| formula | space group | case | theory | net moment [μB per atom] |
|---|---|---|---|---|
| MoZrO4 | Cmmm | (100)-oriented surface, film thickness 10.0 Å | DFT-PBEsol | 0.3 |
| Co4RuHf | F-43m | - | mBEEF | 1.2 |